1. HfPtSeSTe2, sheet: PET-OMAD-S (machine-learned potential) ΔE$_{mix}$ vs. isostructural 2D HfPtS$_{2}$Te$_{2}$ and 2D HfPtSe$_{2}$Te$_{2}$ -23.68 meV/atom